Task: estimate the PET-OMat-S (machine-learned potential) result for VMnFe4 (F-43m, no. 216).
Answer: formation energy 0.01 eV per atom

Task: estimate the PET-OMat-S (machine-learned potential) result for Ni3Cu (Pmm2, no. 25).
Answer: formation energy 0.05 eV per atom

Task: estimate the GAM result for Ba5Se2S2Te (Immm, no. 71).
Answer: formation energy -1.72 eV per atom

Task: estimate the GGA-PBEsol result for TaNb3As2Sb2 (Cm, no. 8).
Answer: formation energy -0.43 eV per atom

Task: estimate the GGA-PBEsol result for Au7Cu2In2 (C2/m, no. 12).
Answer: formation energy -0.02 eV per atom

Task: estimate the r²SCAN result for PbZnSeTe (P2/m).
Answer: formation energy -0.42 eV per atom

Q: What does PET-OMat-S (machine-learned potential) give for NiAgIr3 (Cm)?
A: The formation energy is 0.20 eV per atom.

Task: estimate the HSE06+D3(BJ) result for C24H12F6 (P-1) (remark: doubtful: it includes the strain energy of another functional's geometry).
Answer: formation energy -0.25 eV per atom

Q: What does r²SCAN give for KFeAlH6 (P312, no. 149)?
A: The formation energy is -0.23 eV per atom.

Q: What does SevenNet-l3i5 (machine-learned potential) give for La3Cu2 (I4/mmm, no. 139) (remark: doubtful: it relaxed to a cell whose proportions differ from the given one's by over 8%)?
A: The formation energy is -0.13 eV per atom.

Task: estimate the RPA@PBEsol result for FeCo2In (P4/mmm) (remark: doubtful: it includes the strain energy of another functional's geometry).
Answer: formation energy 0.09 eV per atom

Q: What does GGA-PBEsol give for Ca6MoW3O18 (R3)?
A: The formation energy is -2.74 eV per atom.

Q: What does GGA-PBEsol give for Ca3RuO6 (C2/m, no. 12)?
A: The formation energy is -2.27 eV per atom.

Q: What does GGA-PBEsol give for SnSb3 (R-3m, no. 166)?
A: The formation energy is -0.02 eV per atom.

Q: What does r²SCAN give for B2SbAs (Cm, no. 8) (ordered Cm structure with 56% unlike-atom pairs)?
A: The formation energy is 0.17 eV per atom.

Q: What does r²SCAN give for LaPdCuCd (R3m, no. 160)?
A: The formation energy is -0.45 eV per atom.